At the r2SCAN+rVV10 level, NaTlBeI4 (space group P21/m) shows a V_zz(Na) of 0.41 ×10²¹ V/m², an asymmetry parameter η of the Na EFG tensor of 0.53, a magnitude of e²qQ/h at the Na site of 1.02 MHz, a highest Na NQR frequency of 0.534 MHz, a V_zz(Tl) of -5.11 ×10²¹ V/m² and an asymmetry parameter η of the Tl EFG tensor of 0.12.